Simulation summary

| formula | space group | case | method | remark | result |
|---|---|---|---|---|---|
| CaAg2Zn2 | I4/mmm | - | HSE06 hybrid DFT | doubtful: it includes the strain energy of another functional's geometry | formation energy -0.16 eV atom⁻¹ |
| CdHfF6 | - | (001) film, about 8 Å thick | r2SCAN meta-GGA | - | IP 10.37 eV |
| ordered Ti₅Ta₀.₅Nb₀.₅ | C2/m | - | HSE06 hybrid DFT | - | D(E) averaged from about 0.4 eV below to about 0.4 eV above EF 1.043 states/eV per atom; enthalpy of mixing ΔH_mix from the Cmmm end members Ti₅Ta and Ti₅Nb 1.240 meV per atom |
| Ga3Al2As5 | I-4m2 | (100) surface, 8.0 Å film | DFT (PBEsol) | - | electron affinity χ 4.18 eV |
| Ag₂SrTe₂ | P3̄m1 | - | SevenNet-l3i5 (machine-learned potential) | - | cell volume per atom 30.0 Å3/atom |
| ordered In₀.₂₅Al₀.₇₅P | R3m | In_{P}⁰ center (site 1 of 4), supercell size: 32 atoms | mTASK | doubtful | net spin magnetic moment per cell 0.222 μB; highest spin magnetic moment among all atomic sites 0.037 μB |
| ordered Hf₀.₅Ti₀.₅Cr₂ | F4̄3m | - | r2SCAN meta-GGA | - | D(E) averaged from about 0.4 eV below to about 0.4 eV above EF 0.624 states/eV per atom |
| MgCaRb₂Sb₂ | P4̄m2 | V_{Rb}⁰ center, supercell size: 24 atoms | r2SCAN meta-GGA | - | average nearest-neighbor outward relaxation at the defect site 0.000 Å; max. displacement of host atoms 0.146 Å |
| In₂Ni₄LaCa | Pmm2 | V_{Ca}⁰ center, 32-atom supercell, referenced to the pure elements | HSE06 hybrid DFT | doubtful: it includes the strain energy of another functional's geometry | formation energy E_f 2.73 eV |
| Ta₂NbHfC₄ | P1̄ | - | r2SCAN meta-GGA | - | cell volume per atom 11.4 Å3/atom |
| MoNbTa₃S₁₀ | R3m | V_{S}⁰ center (site 4 of 10), supercell size: 45 atoms | r2SCAN+D3(BJ) | - | D(E) averaged from about 0.4 eV below to about 0.4 eV above EF 0.476 states/eV per atom |
| Ta₃Si₅C₈ | P3m1 | - | rMS-RPBEl | - | D(E) averaged from about 0.4 eV below to about 0.4 eV above EF 0.295 states/eV per atom |
| Pt₂Ta | I4/mmm | (1 1 0) surface, d_slab = 7.2 Å | r2SCAN meta-GGA | - | E_vac − EF 4.87 eV |
| Sn₃TiS₆Se₂ | P3̄m1 | V_{S}⁰ center (site 3 of 3), 36-atom supercell, referenced to the pure elements | rVV10 | - | formation energy E_f 1.37 eV |
| Hf₂Te₃SCl₄ | Cm | - | rev-vdW-DF2 | - | photon energy at which the absorption coefficient reaches 10 μm⁻¹ 1.068 eV; reflectance (589 nm) 31.92 %; 589 nm refractive index 3.240; k (589 nm) 1.029; 193 nm refractive index 1.924; k (193 nm) 1.337 |
| chalcopyrite magnesium silicon arsenide | - | Ge_{Si} center, 1/16 substitution | rMS-RPBEl | doubtful: it includes the strain energy of another functional's geometry | substitution energy E_sub 0.18 eV |